First-principles data

| Compound | Space group | Case | Method | Result |
|---|---|---|---|---|
| hexagonal Pd₃Mn | P6₃/mmc | - | PET-OMat-S (machine-learned potential) | shear modulus (Hill average) 51.36 GPa; Young's modulus (Hill average) 138.0 GPa; elastic constant C11 220.4 GPa; elastic constant C12 116.6 GPa; elastic constant C13 101.8 GPa; elastic constant C33 240.8 GPa |
| Cd2GeO4 | Pbam | on the lattice of Cd2SnO4 | DFT (r2SCAN) | shear modulus (Hill average) 39.81 GPa; Young's modulus (Hill average) 105.9 GPa; Poisson's ratio (Hill average) 0.330; longitudinal speed of sound in a polycrystal 4.843 km/s; transverse speed of sound in a polycrystal 2.439 km/s |
| HfV3Mo2Ge4 | Amm2 | - | PET-OMat-S (machine-learned potential) | shear modulus (Hill average) 72.86 GPa; Young's modulus (Hill average) 190.5 GPa; Poisson's ratio (Hill average) 0.307; longitudinal speed of sound in a polycrystal 5.470 km/s; transverse speed of sound in a polycrystal 2.886 km/s; elastic Debye temperature 385.7 K |
| tetragonal CuCa₃N₂O | P4/mmm | - | SevenNet-l3i5 (machine-learned potential) | shear modulus (Hill average) 40.13 GPa; Young's modulus (Hill average) 102.6 GPa; elastic constant C11 131.4 GPa; elastic constant C12 41.47 GPa; elastic constant C13 45.91 GPa; elastic constant C33 168.0 GPa |
| cubic InFeSc₃ | Pm-3m | - | PET-OMat-S (machine-learned potential) | shear modulus (Hill average) 23.30 GPa; Young's modulus (Hill average) 62.34 GPa; elastic constant C11 102.6 GPa; elastic constant C12 44.85 GPa; elastic constant C44 20.16 GPa; Poisson's ratio (Hill average) 0.338 |
| monoclinic PtNb₅ | C2/m | - | PET-OMat-S (machine-learned potential) | shear modulus (Hill average) 55.62 GPa; Young's modulus (Hill average) 151.8 GPa; Poisson's ratio (Hill average) 0.365; longitudinal speed of sound in a polycrystal 5.047 km/s; transverse speed of sound in a polycrystal 2.330 km/s; elastic Debye temperature 299.2 K |
| Fe2PtPd | Pmmm | - | PET-OMat-S (machine-learned potential) | shear modulus (Hill average) 124.2 GPa; Young's modulus (Hill average) 190.7 GPa; Poisson's ratio (Hill average) -0.232; longitudinal speed of sound in a polycrystal 3.994 km/s; transverse speed of sound in a polycrystal 3.079 km/s; elastic Debye temperature 415.6 K |
| Y4HfAu5 | P4/mmm | - | MACE-MPA-0 (machine-learned potential) | shear modulus (Hill average) 33.22 GPa; Young's modulus (Hill average) 88.65 GPa; elastic constant C11 130.3 GPa; elastic constant C12 71.67 GPa; elastic constant C13 68.20 GPa; elastic constant C33 125.9 GPa |
| monoclinic W₆Mo | C2/m | - | MACE-MPA-0 (machine-learned potential) | shear modulus (Hill average) 146.9 GPa; Young's modulus (Hill average) 387.9 GPa; Poisson's ratio (Hill average) 0.320; longitudinal speed of sound in a polycrystal 5.581 km/s; transverse speed of sound in a polycrystal 2.872 km/s; elastic Debye temperature 380.2 K |
| orthorhombic AgNi | Pmma | - | MACE-MPA-0 (machine-learned potential) | shear modulus (Hill average) 32.08 GPa; Young's modulus (Hill average) 88.01 GPa; Poisson's ratio (Hill average) 0.372; longitudinal speed of sound in a polycrystal 4.052 km/s; transverse speed of sound in a polycrystal 1.831 km/s; elastic Debye temperature 252.4 K |
| monoclinic HgPb₂Se₂Te | Cm | - | DFT (r2SCAN) | shear modulus (Hill average) 14.80 GPa; Young's modulus (Hill average) 37.66 GPa; Poisson's ratio (Hill average) 0.272; longitudinal speed of sound in a polycrystal 2.433 km/s; transverse speed of sound in a polycrystal 1.361 km/s |
| rhombohedral CoRhTiGe | R3m | - | PET-OMat-S (machine-learned potential) | shear modulus (Hill average) 68.95 GPa; Young's modulus (Hill average) 184.0 GPa; elastic constant C11 284.4 GPa; elastic constant C12 140.1 GPa; elastic constant C13 130.2 GPa; elastic constant C33 293.8 GPa |